DFT results

RbInAsH (space group P63mc, #186) / MACE-MPA-0+D3(BJ) (machine-learned potential) / lowest zone-center optical phonon frequency (negative if imaginary): 39.56 1/cm
Gd3Si2 (space group P4/mbm, #127) / PET-OMat-S (machine-learned potential) / lowest zone-center optical phonon frequency (negative if imaginary): 60.08 1/cm
La4Ni6Rh2SiGe7 (space group I-42m, #121) / GGA-PBEsol / lowest zone-center optical phonon frequency (negative if imaginary): 87.37 1/cm
FeCo2Pb (space group Fm-3m, #225) / HISS / lowest zone-center optical phonon frequency (negative if imaginary): 106.1 1/cm
Ni2AgCu2 (space group I4mm) / PET-OMat-S (machine-learned potential) / lowest zone-center optical phonon frequency (negative if imaginary): 90.92 1/cm
TiHf2NbO8 (space group Cm) / SevenNet-l3i5 (machine-learned potential) / lowest zone-center optical phonon frequency (negative if imaginary): 63.85 1/cm
Ti3FeCu (space group Fmmm, #69) / EAM (force field) / lowest zone-center optical phonon frequency (negative if imaginary): -65.19 1/cm
CrMnAs2 (space group Pmn21, #31) / MACE-MPA-0 (machine-learned potential) / lowest zone-center optical phonon frequency (negative if imaginary): 110.5 1/cm
NbMo2Mn6Si3 (space group C2/m, #12) / GGA-PBEsol / lowest zone-center optical phonon frequency (negative if imaginary): 145.8 1/cm
BaYCuS2Te (space group Cmcm, #63) / PET-OMAD-S (machine-learned potential) / lowest zone-center optical phonon frequency (negative if imaginary): 27.90 1/cm
LaAu4Ag (space group F-43m, #216) / GGA-PBEsol / lowest zone-center optical phonon frequency (negative if imaginary): 39.56 1/cm
SnSSe (space group P63mc, #186), +1% biaxial strain in the (0001) plane / r²SCAN+D3(BJ) / lowest zone-center optical phonon frequency (negative if imaginary): 23.81 1/cm
Fe2Sn (space group P-3m1) / HSE / lowest zone-center optical phonon frequency (negative if imaginary): 106.1 1/cm
Hg4SSe2Te (space group R3m, #160) / Stillinger-Weber (force field) / lowest zone-center optical phonon frequency (negative if imaginary): 30.19 1/cm
Y4AlS3 (space group I4/mmm) / GGA-PBEsol / lowest zone-center optical phonon frequency (negative if imaginary): 100.2 1/cm
HfPdNiAl (space group F-43m) / GGA-PBEsol / lowest zone-center optical phonon frequency (negative if imaginary): 92.28 1/cm